{"formula": "F2/Si(111):H, with each top-layer Si bonded to a single H", "case": "coverage 0.87 per nm², reacted: split into 2 × F (on Si), 1 F-F bond opened", "xc": "r2SCAN+rVV10", "remark": "not checked against measurements", "energy of reactive adsorption from the gas phase, negative for exothermic adsorption [eV]": -7.30}
{"formula": "interstitial H near the interface of amorphous HfO2 on amorphous In2O3", "case": "5.4 Å into the amorphous HfO2 from interface 2, bonded to 1 O at charge +1, bonded to 2 Hf at charge -1", "xc": "DFT-r2SCAN", "remark": "one site in one model; one charge is only metastable; the same calculation in HSE06 missed its lab check", "trap energy E_T − E_V for the +1/0 transition, with respect to the a-In2O3 valence band [eV]": 4.59, "trap energy E_T − E_V for the +1/-1 transition, with respect to the a-In2O3 valence band [eV]": 2.68}
{"formula": "bare Rh(111) slab", "case": "Cl atom (bonded to Mo) of intact adsorbed MoO2Cl2, surface coverage 1.01 nm⁻²", "xc": "PBEsol ΔSCF on r2SCAN+rVV10 geometries", "remark": "its lab check passed, but had no case like this; at best metastable, as a reacted form is lower; a charge-transfer final state, so the main line may lie higher", "Cl 2p3/2 binding energy (referenced to the Fermi level, calibrated to one measured line) [eV]": 197.70}
{"formula": "H_i point defect near the interface of a-HfO2 on a-SiO2", "case": "distance to interface 1 = 0.8 Å, in a-SiO2, CN(O) = 1 at q = +1, CN(Hf) = 1 at q = -1", "xc": "TASK", "remark": "one site in one model; includes a wider rearrangement of the stack; the H stays a proton, with its electrons on the stack's own atoms; not converged with the cell's size; the same calculation in HSE06 missed its lab check", "defect effective U parameter centered on charge state 0 [eV]": -2.68}